amorphous In-Ga-Zn oxide (In:Ga:Zn = 1:2:1), O atom (bonded to 3 Ga and 1 Zn at 1.88 to 2.29 Å), defect-free, quenched sample 8 / r2SCAN with semicore states (remark: such values missed their lab check; a learned potential made the glass) / NQCC C_Q for ¹⁷O: 3.36 MHz
amorphous 3:1:1 indium-gallium-zinc oxide, O atom (bonded to 1 In, 1 Ga and 2 Zn; 3.27 Å from the defect) at an O vacancy with one H 2.2 Å away (charge -1; as H on metal; the missing O was bonded to 2 In and 1 Zn; the metals nearest to the vacant site are In at 1.6 Å, Zn at 1.7 Å, In at 2.4 Å, Ga at 3.3 Å and In at 3.5 Å) / HSE06 on r2SCAN geometries (remark: such values missed their lab check; a learned potential made the glass; it may ionize in a larger cell; metals trap two of the electrons, and in HSE06 such forms are almost never as stable as charge +1) / NQCC C_Q for ¹⁷O: -1.83 MHz
amorphous 3:2:1 indium-gallium-zinc oxide, O atom (bonded to 1 Ga and 2 Zn; 3.10 Å from the defect) at an O vacancy holding one H (charge -1; as H on metal; the missing O was bonded to 1 In, 1 Ga and 1 Zn; nearest metals In at 1.9 Å, Ga at 2.0 Å, Zn at 2.4 Å, In at 2.5 Å and Ga at 3.0 Å) / HSE06 on r2SCAN geometries (remark: such values missed their lab check; a learned potential made the glass; it may ionize in a larger cell; metals trap two of the electrons, and in HSE06 such forms are almost never as stable as charge +1; includes a lasting rearrangement of the glass) / NQCC C_Q for ¹⁷O: 4.25 MHz
amorphous In-Ga-Zn oxide (In:Ga:Zn = 1:1:2), O atom (bonded to 1 In, 2 Ga and 1 Zn; to 2 Ga and 1 Zn without the defect; 3.61 Å from the defect) at an O vacancy (charge +2; the missing O was bonded to 1 In and 2 Ga; nearest metals Ga at 1.8 Å, In at 2.4 Å, Ga at 2.7 Å, Ga at 3.2 Å and In at 3.6 Å) / LAK on r2SCAN geometries (remark: such values missed their lab check; a learned potential made the glass) / NQCC C_Q for ¹⁷O: 2.63 MHz
amorphous In-Ga-O with In:Ga = 1:2, O atom (neighbours Ga at 1.85 Å (which has 4 O), Ga at 1.92 Å (4 O), In at 2.11 Å (5 O); 2.26 Å from the defect) at an O vacancy (charge +2; the missing O was bonded to 1 In and 2 Ga; nearest metals Ga at 2.0 Å, Ga at 2.3 Å, In at 2.5 Å, Ga at 2.9 Å and Ga at 3.1 Å) / LAK on r2SCAN geometries (remark: such values missed their lab check; a learned potential made the glass) / NQCC C_Q for ¹⁷O: 5.03 MHz / EFG asymmetry parameter η: 0.56
amorphous 10:1:1 indium-gallium-zinc oxide, O atom (bonded to 4 In; 3.23 Å from the defect) at an O vacancy (charge +2; the missing O was bonded to 3 In and 1 Ga; nearest metals Ga at 2.0 Å, In at 2.3 Å, In at 2.4 Å, In at 2.9 Å and In at 3.5 Å) / DFT (r2SCAN) (remark: such values missed their lab check; a learned potential made the glass; includes a lasting rearrangement of the glass) / NQCC C_Q for ¹⁷O: 2.49 MHz / EFG asymmetry parameter η: 0.65
amorphous In-Zn-O with In:Zn = 2:1, O atom (bonded to 4 In at 2.16 to 2.36 Å), defect-free, melt-quenched sample 6 / r2SCAN with semicore states (remark: such values missed their lab check; a learned potential made the glass) / NQCC C_Q for ¹⁷O: -2.07 MHz
amorphous 2:3:1 indium-gallium-zinc oxide, O atom (neighbours Zn at 1.93 Å (which has 4 O), Ga at 2.01 Å (5 O), Ga at 2.09 Å (5 O), In at 2.16 Å (5 O); 2.53 Å from the defect) at an O vacancy holding one H (charge +1; as H on metal; the missing O was bonded to 2 In, 1 Ga and 1 Zn; nearest metals Ga at 2.1 Å, In at 2.2 Å, Zn at 2.3 Å, In at 2.9 Å and Ga at 3.5 Å) / DFT (r2SCAN) (remark: such values missed their lab check; a learned potential made the glass) / NQCC C_Q for ¹⁷O: 2.07 MHz / EFG asymmetry parameter η: 0.63